DFT results

| Compound | System | Theory | Remark | A_iso(¹¹⁵In) [MHz] | Principal hyperfine parameter A_ii of ¹¹⁵In (smallest in magnitude) [MHz] | Principal hyperfine parameter A_ii of ¹¹⁵In (second largest in magnitude) [MHz] | Strongest principal hyperfine coupling to the indium-115 nucleus [MHz] |
|---|---|---|---|---|---|---|---|
| low-density a-InGaZnO4 (ρ = 5.53 g/cm³) | In atom (neighbours O at 2.06, 2.07, 2.07 and 2.08 Å; nearest metal In at 3.26 Å; 2.54 Å from the defect) at an O vacancy (charge +1; the missing O was bonded to 4 In; nearest metals In at 2.2 Å, In at 2.3 Å, In at 2.5 Å, In at 2.5 Å and Ga at 3.5 Å) | r²SCAN | not checked against measurements; a learned potential made the glass; this method's Ga and In couplings were 30 to 70% too small in two measured radicals; the isotropic part lacks core polarization; this form is never the stable one in HSE06 | 66.6 | 65.1 | 66.0 | 68.6 |
| amorphous In-Ga-Zn oxide (In:Ga:Zn = 2:3:1) | In atom (neighbours O at 2.08, 2.20, 2.25, 2.32, 2.33 and 2.34 Å; nearest metal Ga at 3.04 Å; 4.57 Å from the defect) at an O vacancy (charge +1; the missing O was bonded to 2 In and 2 Ga; nearest metals Ga at 1.9 Å, In at 2.3 Å, Ga at 2.5 Å, In at 2.8 Å and In at 3.6 Å) | r²SCAN | not checked against measurements; a learned potential made the glass; it may ionize in a larger cell; this method's Ga and In couplings were 30 to 70% too small in two measured radicals; the isotropic part lacks core polarization; this form is never the stable one in HSE06 | 74.3 | 73.5 | 73.6 | 75.8 |